Computed values

- baddeleyite-type HfO2, calcium replacing hafnium adjacent to tungsten replacing hafnium, charge -1, spin 1/2, about C1 symmetry, nucleus: O with 1 W at 1.90 Å, 1 Hf at 2.07 Å and 1 Ca at 2.38 Å, 1.9 Å from the atom with the most spin: PBEsol on HSE06 geometries Fermi contact hyperfine coupling a_iso of ¹⁷O 2.59 MHz, ¹⁷O anisotropic HFCC A_aniso (A∥ = A_iso + 2A_aniso) -8.75 MHz, Voronoi atomic spin population ρ 0.062 electrons